DFT results

substitutional nitrogen (N_O) near the interface in an amorphous SiO2-on-InGaZnO4 stack, both layers amorphous, 5.5 Å deep in the a-SiO2 layer measured from interface 1, bonded to 2 Si
functional: HSE06
remark: one site in one model; a metastable level; includes a wider rearrangement of the stack; not converged with the cell's size; an unsure charge correction; this method missed its lab check
trap energy ET − EV for the +5/+4 transition, with respect to the a-InGaZnO4 valence band: 0.39 eV
depth of the (+5/+4) defect level below the conduction band edge of amorphous InGaZnO4: 2.23 eV
trap energy ET − EV for the +5/+4 transition, with respect to the a-SiO2 valence band: 1.14 eV
depth of the (+5/+4) defect level below the conduction band edge of amorphous SiO2: 6.34 eV
trap energy ET − EV for the +4/+3 transition, with respect to the a-InGaZnO4 valence band: 0.24 eV
depth of the (+4/+3) defect level below the conduction band edge of amorphous InGaZnO4: 2.38 eV